{"compound": "α-Al2O3", "space_group": "R-3c", "system": "Mn on Al's site, charge -1, spin 5/2, about C3 symmetry, nucleus: O with 3 Al at 1.81 to 1.93 Å and 1 Mn at 2.21 Å, 2.21 Å from the atom with the most spin, mean of 3 alike", "method": "PBEsol on HSE06 geometries", "isotropic ¹⁷O hyperfine coupling a [MHz]": -9.46, "axial ¹⁷O hyperfine coupling b (A∥ = a + 2b) [MHz]": -1.81, "quadrupole coupling eQVzz/h of ¹⁷O [MHz]": 2.43, "net spin on the atom (in its Voronoi cell) [electrons]": 0.063}
{"compound": "monoclinic HfO2", "space_group": "P21/c", "system": "Sc on Hf's site next to Sn on Hf's site, charge 0, spin 1/2, about C1 symmetry, nucleus: O with 3 Hf at 2.04 to 2.19 Å, 2.69 Å from the atom with the most spin", "method": "HSE", "isotropic ¹⁷O hyperfine coupling a [MHz]": -11.5, "axial ¹⁷O hyperfine coupling b (A∥ = a + 2b) [MHz]": -10.2, "net spin on the atom (in its Voronoi cell) [electrons]": 0.058, "net s spin on the atom (in its PAW sphere) [electrons]": 0.002, "net p spin on the atom (in its PAW sphere) [electrons]": 0.053}
{"compound": "HZO", "space_group": "#7", "system": "Si(Hf)-V(O) complex, polar orthorhombic phase, Hf and Zr in alternate (001) planes, charge +1, spin 1/2, on the O site with 2 Hf and 2 Zr at a mean 2.19 Å, about C1 symmetry, nucleus: O with 2 Zr at 2.05 to 2.10 Å and 1 Hf at 2.14 Å, 5.09 Å from the atom with the most spin", "method": "PBEsol on HSE06 geometries", "remark": "this charge is never the stable one", "isotropic ¹⁷O hyperfine coupling a [MHz]": -7.76, "axial ¹⁷O hyperfine coupling b (A∥ = a + 2b) [MHz]": -2.11, "quadrupole coupling eQVzz/h of ¹⁷O [MHz]": 1.56, "net spin on the atom (in its Voronoi cell) [electrons]": 0.015}
{"compound": "beta-gallium oxide", "space_group": "#12", "system": "Cl(O)-Mg(Ga) complex, charge +1, spin 1/2, on the O site with 3 Ga at a mean 1.91 Å and the Ga site with 6 O at a mean 2.00 Å, about C1 symmetry, nucleus: O with 3 Ga at 1.85 to 1.93 Å, 2.74 Å from the atom with the most spin", "method": "DD-PBE0 on HSE06 geometries", "isotropic ¹⁷O hyperfine coupling a [MHz]": -5.47, "axial ¹⁷O hyperfine coupling b (A∥ = a + 2b) [MHz]": -5.84, "quadrupole coupling eQVzz/h of ¹⁷O [MHz]": 6.68, "net spin on the atom (in its Voronoi cell) [electrons]": 0.030}
{"compound": "alpha-quartz SiO2", "space_group": "P3221", "system": "Hf on Si's site next to N on O's site, charge +2, spin 1/2, about C1 symmetry, nucleus: O with 1 Si at 1.63 Å and 1 Hf at 1.91 Å, 2.74 Å from the atom with the most spin", "method": "DD-PBE0 on HSE06 geometries", "isotropic ¹⁷O hyperfine coupling a [MHz]": -5.99, "axial ¹⁷O hyperfine coupling b (A∥ = a + 2b) [MHz]": -2.79, "quadrupole coupling eQVzz/h of ¹⁷O [MHz]": -3.22, "net spin on the atom (in its Voronoi cell) [electrons]": 0.017}
{"compound": "rutile TiO2", "space_group": "P42/mnm", "system": "Pt on Ti's site, charge +2, spin 1, about C1 symmetry, nucleus: O with 3 Ti at 1.91 to 2.00 Å, 2.76 Å from the atom with the most spin", "method": "HSE", "isotropic ¹⁷O hyperfine coupling a [MHz]": -2.28, "axial ¹⁷O hyperfine coupling b (A∥ = a + 2b) [MHz]": -1.70, "quadrupole coupling eQVzz/h of ¹⁷O [MHz]": 1.84, "field-gradient asymmetry η": 0.86, "net spin on the atom (in its Voronoi cell) [electrons]": 0.022, "net s spin on the atom (in its PAW sphere) [electrons]": 0.001}
{"compound": "beta-silicon nitride", "system": "Mg(Si)-O(i) complex, charge -1, spin 1/2, about Cs symmetry, nucleus: O with 1 N at 1.34 Å and 1 Mg at 2.25 Å, part of the defect and with the most spin", "method": "HSE", "isotropic ¹⁷O hyperfine coupling a [MHz]": -40.2, "axial ¹⁷O hyperfine coupling b (A∥ = a + 2b) [MHz]": -102, "quadrupole coupling eQVzz/h of ¹⁷O [MHz]": 16.7, "field-gradient asymmetry η": 0.37, "net spin on the atom (in its Voronoi cell) [electrons]": 0.595, "net s spin on the atom (in its PAW sphere) [electrons]": 0.009}
{"compound": "monoclinic zirconia", "space_group": "#14", "system": "Mg(Zr)-Ta(Zr) complex, charge -2, spin 1/2, about C1 symmetry, nucleus: O with 1 Ta at 2.02 Å and 2 Zr at 2.09 to 2.14 Å, 2.02 Å from the atom with the most spin", "method": "r2SCAN on HSE06 geometries", "remark": "in a test radical the isotropic part was over 25% off the all-electron value", "isotropic ¹⁷O hyperfine coupling a [MHz]": 0.37, "axial ¹⁷O hyperfine coupling b (A∥ = a + 2b) [MHz]": -2.21}
{"compound": "wurtzite zinc oxide", "space_group": "#186", "system": "Cu(Zn)-Si(Zn) complex, charge +2, spin 1/2, about C1 symmetry, nucleus: O with 1 Cu at 1.89 Å and 3 Zn at 1.96 to 2.01 Å, 1.89 Å from the atom with the most spin", "method": "DD-PBE0 on HSE06 geometries", "isotropic ¹⁷O hyperfine coupling a [MHz]": -38.3, "axial ¹⁷O hyperfine coupling b (A∥ = a + 2b) [MHz]": -17.8, "quadrupole coupling eQVzz/h of ¹⁷O [MHz]": -2.18, "net spin on the atom (in its Voronoi cell) [electrons]": 0.100}
{"compound": "alpha-quartz germanium dioxide", "system": "F(O)-F(O) complex, charge +1, spin 1/2, about C1 symmetry, nucleus: O with 2 Ge at 1.75 Å, 1.75 Å from the atom with the most spin", "method": "PBEsol on HSE06 geometries", "remark": "this charge is never the stable one", "isotropic ¹⁷O hyperfine coupling a [MHz]": -73.4, "axial ¹⁷O hyperfine coupling b (A∥ = a + 2b) [MHz]": -13.3, "quadrupole coupling eQVzz/h of ¹⁷O [MHz]": -7.17, "net spin on the atom (in its Voronoi cell) [electrons]": 0.084}
{"compound": "zircon-type hafnium silicate", "system": "Fe(Hf), charge -1, spin 5/2, about D2d symmetry, nucleus: O with 1 Si at 1.63 Å and 2 Hf at 2.12 to 2.27 Å, 4.49 Å from the atom with the most spin, mean of 4 alike", "method": "DD-PBE0 on HSE06 geometries", "isotropic ¹⁷O hyperfine coupling a [MHz]": -0.41, "axial ¹⁷O hyperfine coupling b (A∥ = a + 2b) [MHz]": -0.24, "quadrupole coupling eQVzz/h of ¹⁷O [MHz]": -2.93, "net spin on the atom (in its Voronoi cell) [electrons]": 0.004}
{"compound": "tetragonal rutile tin dioxide", "system": "Ni(Sn), charge -1, spin 3/2, about D2h symmetry, nucleus: O with 1 Ni at 2.01 Å and 2 Sn at 2.05 Å, 2.01 Å from the atom with the most spin, mean of 2 alike", "method": "DD-PBE0 on HSE06 geometries", "remark": "the ground state is unsure", "isotropic ¹⁷O hyperfine coupling a [MHz]": -24.7, "axial ¹⁷O hyperfine coupling b (A∥ = a + 2b) [MHz]": -4.18, "quadrupole coupling eQVzz/h of ¹⁷O [MHz]": 6.09, "net spin on the atom (in its Voronoi cell) [electrons]": 0.132}
{"compound": "cubic Y2O3", "space_group": "Ia-3", "system": "Ge on Y's site next to a vacancy of O, charge -2, spin 1/2, on the Y site with 6 O at a mean 2.28 Å, about C1 symmetry, nucleus: O with 4 Y at 2.27 to 2.36 Å, 3.7 Å from the atom with the most spin", "method": "r2SCAN on HSE06 geometries", "remark": "in a test radical the isotropic part was over 25% off the all-electron value", "isotropic ¹⁷O hyperfine coupling a [MHz]": -9.62, "axial ¹⁷O hyperfine coupling b (A∥ = a + 2b) [MHz]": -3.09}
{"compound": "A-lanthanum oxide", "system": "Hf(La)-O(i) complex, charge +2, spin 1/2, about C1 symmetry, nucleus: O with 1 O at 2.43 Å and 5 La at 2.65 to 2.77 Å, with the most spin", "method": "PBEsol on HSE06 geometries", "isotropic ¹⁷O hyperfine coupling a [MHz]": -37.3, "axial ¹⁷O hyperfine coupling b (A∥ = a + 2b) [MHz]": -80.7, "quadrupole coupling eQVzz/h of ¹⁷O [MHz]": -8.73, "net spin on the atom (in its Voronoi cell) [electrons]": 0.555}
{"compound": "rock salt magnesium oxide", "system": "Ga(Mg), charge 0, spin 1/2, about Oh symmetry, nucleus: O with 5 Mg at 2.06 to 2.11 Å and 1 Ga at 2.19 Å, 2.19 Å from the atom with the most spin, mean of 6 alike", "method": "DD-PBE0 on HSE06 geometries", "remark": "this charge is never the stable one", "isotropic ¹⁷O hyperfine coupling a [MHz]": -127, "axial ¹⁷O hyperfine coupling b (A∥ = a + 2b) [MHz]": -11.2, "quadrupole coupling eQVzz/h of ¹⁷O [MHz]": -1.04, "net spin on the atom (in its Voronoi cell) [electrons]": 0.077}